Calculations on a neutral Nb vacancy in TiNbO4 (Pmma) (24-atom cell) with HSEsol yield a cell spin magnetic moment of 1 μ_B and a maximum spin magnetic moment on a single atom of 0.422 μ_B.
Calculations on a neutral vacant S site (Va<sub>S</sub>) (site 3 of 3) in NbWS<sub>3</sub>Te (Pm) (supercell size: 36 atoms, reference: pure elements) with PET-OMat-S (machine-learned potential) (remark: doubtful: it includes the strain energy of another functional's geometry) yield an E<sub>f</sub> of 3.12 eV.
Calculations on ScTi2N2 (Immm) with DFT (PBEsol) yield a ΔH<sub>f</sub> of -1.71 eV atom⁻¹.
With DFT (r2SCAN), we obtain for the (110) face of MnFeCoPd (P4mm) (thickness t = 7.7 Å) a γ<sub>surf</sub> of 1.83 J m-2.
Calculations on Ag<sub>2</sub>HgGeS<sub>3</sub>Te (Cm) with DFT (r2SCAN) yield a mean atomic volume of 25.0 Å³/atom.
With PET-OMat-S (machine-learned potential), we obtain for the (100) surface of AuAg2In (I-4m2) (6.3 Å film) a γ<sub>surf</sub> of 0.71 J m-2.
Calculations on the (11-20) face of MoRhCo<sub>2</sub> (P3m1) (thickness t = 4.0 Å) with hybrid DFT (HSE06) yield a DOS near E<sub>F</sub> (about ±0.2 eV) of 0.292 states/eV per atom, a spin polarization P close to the Fermi level of 30.99 % and a maximum spin magnetic moment on a single atom of 2.260 μ_B.
With DFT (LDA), we obtain for the (110) face of VN (I4<sub>1</sub>md) (thickness t = 6.6 Å) an ionization energy of 3.67 eV.
With MACE-MPA-0 (machine-learned potential), we obtain for a neutral vacant O site (Va<sub>O</sub>) (site 1 of 4) in PdCuP<sub>2</sub>O<sub>7</sub> (C2) (supercell size: 33 atoms, reference: pure elements) (remark: not the ground state) an E<sub>f</sub> of 3.92 eV.
Calculations on Mn<sub>2</sub>Rh<sub>6</sub>B (Fm-3m) with DFT (PBEsol) yield a magnetization M of 0.78 μ_B/atom.
Calculations on the (001) surface of Lu2Te3 (Fddd) (6.3 Å film) with hybrid DFT (HSE06) yield a γ<sub>surf</sub> of 0.41 J m-2.
With DFT (PBEsol), we obtain for HfNb<sub>2</sub>Ga<sub>3</sub> (P2/m) a mean atomic volume of 16.5 Å³/atom.